{"compound": "RuCo4Si10", "space_group": "R-3m", "system": "+1.5% uniaxial strain along [0001]", "method": "PBE", "atomic volume [Å3/atom]": 13.3}
{"compound": "Ga1 Te1", "system": "two-dimensional (2D) nanosheet, +0.75% uniaxial strain along the shortest lattice vector", "method": "rSCAN", "theoretical Eg (direct) [eV]": 2.374}
{"compound": "Al2 La1 O6 Y1", "space_group": "P-3m1", "method": "r²SCAN", "atomic volume [Å3/atom]": 12.6}
{"compound": "Fe6 Ge3 Lu1 Si3", "space_group": "P-6m2", "system": "+1.6% [0001] uniaxial strain", "method": "PBEsol", "mean lateral strain ε_lat [%]": -0.324}
{"compound": "Al2 Ga1 In3 Sb6", "space_group": "P-4m2", "system": "-1% (001) biaxial strain", "method": "PBEsol", "atomic volume [Å3/atom]": 31.4}
{"compound": "L12 TiAl3", "space_group": "Pm-3m", "method": "PBE", "atomic volume [Å3/atom]": 15.7}
{"compound": "O9 Te1 W2", "space_group": "Cmmm", "system": "-1.2% [001] uniaxial strain", "method": "PET-OMat-S (machine-learned potential)", "atomic volume [Å3/atom]": 15.2}
{"compound": "open-framework Si (Si24)", "space_group": "Cmcm", "system": "-0.75% biaxial strain in the (001) plane", "method": "PET-OMat-S (machine-learned potential)", "E_strained − E_unstrained [meV atom⁻¹]": 1.426, "average in-plane stress (σxx + σyy)/2 (tensile > 0) [GPa]": -1.391}
{"compound": "Au1 Na1 O2", "space_group": "C2/m", "method": "HSE06", "theoretical Eg (direct) [eV]": 3.332}
{"compound": "Ge1 Si3 Ti2 V2", "space_group": "Pm", "system": "+1% [010] uniaxial strain", "method": "PBE", "density of states N(E) averaged over approximately EF ± 0.2 eV [states/eV per atom]": 0.732, "E_strained − E_unstrained [meV atom⁻¹]": 0.721, "σ (uniaxial, tension positive) [GPa]": 1.614}
{"compound": "Cd1 Sb4", "space_group": "P2_1/c", "method": "PBEsol", "average Sb-site bond length (first coordination sphere) [Å]": 2.854}
{"compound": "spherocobaltite (CoCO3)", "system": "ferromagnetic (0001) planes stacked antiferromagnetically", "method": "PBE", "net spin moment [μB/atom]": 0.00}
{"compound": "Co1 Cu1 Ni1", "space_group": "I4mm", "system": "-1% (100) biaxial strain", "method": "PBEsol", "density of states N(E) averaged over approximately EF ± 0.2 eV [states/eV per atom]": 0.883, "⟨vF⟩ [10⁵ m/s]": 3.170, "spin polarisation near the Fermi level [%]": -64.66, "largest local magnetic moment (spin contribution) [Bohr magnetons]": 1.611, "E_strained − E_unstrained [meV atom⁻¹]": 2.797, "average in-plane stress (σxx + σyy)/2 (tensile > 0) [GPa]": -4.093}
{"compound": "Sc2GeSiO7", "space_group": "Cm", "method": "HSEsol", "theoretical Eg (direct) [eV]": 6.557}
{"compound": "La1 Na1 O6 Sn2", "space_group": "Fm-3m", "method": "PBEsol+D3(BJ)", "remark": "doubtful: it includes the strain energy of another functional's geometry", "formation enthalpy [eV atom⁻¹]": -2.16}
{"compound": "W2 Zr1", "space_group": "Fd-3m", "system": "[111] axis strained by +2.4%, remaining dimensions unchanged", "method": "PW91", "density of states N(E) averaged over approximately EF ± 0.2 eV [states/eV per atom]": 0.473, "E_strained − E_unstrained [meV atom⁻¹]": 11.13, "σ (uniaxial, tension positive) [GPa]": 7.783}